[r2SCAN meta-GGA] HfPd4Al3 (R-3m, no. 166), -3% biaxial strain in the (0001) plane: out-of-plane strain normal to (0001) = 5.030 %
[HSE06 hybrid DFT] Na5H4F (R-3m, no. 166), +0.5% biaxial strain in the (0001) plane: out-of-plane strain normal to (0001) = -0.175 %
[r2SCAN meta-GGA] Mg4Zn3O7 (R-3m, no. 166), -2% biaxial strain in the (0001) plane: out-of-plane strain normal to (0001) = 1.102 %
[r2SCAN+D3(BJ)] TiSn2NbSe8 (P3m1, no. 156), -1% biaxial strain in the (0001) plane: out-of-plane strain normal to (0001) = 0.601 %
[r2SCAN meta-GGA] Ga4Al2N3AsP2 (R3, no. 146), +2.4% biaxial strain in the (0001) plane: out-of-plane strain normal to (0001) = -1.077 %
[r2SCAN meta-GGA] Sc5AlGaN7 (R3m, no. 160), -1% biaxial strain in the (0001) plane: out-of-plane strain normal to (0001) = 0.391 %
[r2SCAN meta-GGA] TiO (P-62m), +1.5% biaxial strain in the (0001) plane: out-of-plane strain normal to (0001) = -0.953 %
[r2SCAN meta-GGA] In5GaAlP7 (R3m, no. 160), -1.2% biaxial strain in the (0001) plane: out-of-plane strain normal to (0001) = 0.642 %
[HSE06+D3] InGa2TeSe2 (P3m1, no. 156), +1% biaxial strain in the (0001) plane: out-of-plane strain normal to (0001) = -0.686 %
[r2SCAN meta-GGA] Cu6InSn (P-6m2), -1.5% biaxial strain in the (0001) plane: out-of-plane strain normal to (0001) = 1.336 %
[GGA-PBEsol] GeBi2Se4 (R-3m, no. 166), +1.6% biaxial strain in the (0001) plane: out-of-plane strain normal to (0001) = -2.168 %
[r2SCAN meta-GGA] BaNiCu2 (R3m, no. 160), -1% biaxial strain in the (0001) plane: out-of-plane strain normal to (0001) = 0.460 %
[r2SCAN meta-GGA] SnSeO (P3_1, no. 144), -1% biaxial strain in the (0001) plane: out-of-plane strain normal to (0001) = 0.676 %
[r2SCAN meta-GGA] HgZn3STe3 (R3m), +0.75% biaxial strain in the (0001) plane: out-of-plane strain normal to (0001) = -0.462 %
[r2SCAN meta-GGA] Ir3Si2 (P-3m1, no. 164), -1% biaxial strain in the (0001) plane: out-of-plane strain normal to (0001) = 1.455 %
[HSE06 hybrid DFT] barium hexafluoronickelate(IV) (R-3m, no. 166), +4.5% biaxial strain in the (0001) plane: out-of-plane strain normal to (0001) = -1.951 %
[r2SCAN meta-GGA] Ag4Co3IrTe8 (R-3m), -3% biaxial strain in the (0001) plane: out-of-plane strain normal to (0001) = 1.472 %
[r2SCAN meta-GGA] RuCo3Ni3 (R3m, no. 160), +1.5% biaxial strain in the (0001) plane: out-of-plane strain normal to (0001) = -0.847 %
[r2SCAN meta-GGA] Pd2Pb (P6_3/mmc, no. 194), -2% biaxial strain in the (0001) plane: out-of-plane strain normal to (0001) = 1.887 %
[r2SCAN meta-GGA] TaSiC2 (P3m1), -0.8% biaxial strain in the (0001) plane: out-of-plane strain normal to (0001) = 0.516 %
[r2SCAN meta-GGA] YPdGa (P-62m, no. 189), -1.6% biaxial strain in the (0001) plane: out-of-plane strain normal to (0001) = 1.840 %
[r2SCAN meta-GGA] W2CoAl3 (R-3m, no. 166), +3% biaxial strain in the (0001) plane: out-of-plane strain normal to (0001) = -1.346 %
[r2SCAN meta-GGA] MgVBr6 (R-3), +1.5% biaxial strain in the (0001) plane: out-of-plane strain normal to (0001) = -0.889 %
[r2SCAN+D3(BJ)] Ta2GaSe2 (R-3m, no. 166), -1.5% biaxial strain in the (0001) plane: out-of-plane strain normal to (0001) = 1.480 %
[GGA-PBEsol] RbIn2TiCl6 (R3, no. 146), -0.75% biaxial strain in the (0001) plane: out-of-plane strain normal to (0001) = 1.476 %
[r2SCAN meta-GGA] MgHg3S2Se2 (R3m), -2% biaxial strain in the (0001) plane: out-of-plane strain normal to (0001) = 1.876 %
[r2SCAN meta-GGA] ordered In0.5Ga0.25Al0.25P (R3m, no. 160), -1.6% biaxial strain in the (0001) plane: out-of-plane strain normal to (0001) = 0.859 %
[GGA-PBEsol] Fe2Co3Ga (P-3m1, no. 164), +3% biaxial strain in the (0001) plane: out-of-plane strain normal to (0001) = -1.436 %
[HSE06+D3] Hf2ZrSn2Se10 (P-3m1, no. 164), +2% biaxial strain in the (0001) plane: out-of-plane strain normal to (0001) = -0.969 %
[r2SCAN meta-GGA] Nb6CuAsP (P-6, no. 174), +1.2% biaxial strain in the (0001) plane: out-of-plane strain normal to (0001) = -1.280 %
[r2SCAN meta-GGA] Cu3Se2 (R32, no. 155), +1.2% biaxial strain in the (0001) plane: out-of-plane strain normal to (0001) = -1.520 %
[r2SCAN+rVV10] SiSb4Te7 (P-3m1, no. 164), -1.2% biaxial strain in the (0001) plane: out-of-plane strain normal to (0001) = 1.267 %